formula, case, method, mean wurtzite internal parameter u
Be-Si co-doped wurtzite GaN with 16.7% Be and 16.7% Si on the cation sites, "fully relaxed, single Ga32Be8Si8N48 SQS", r2SCAN+rVV10, 0.3765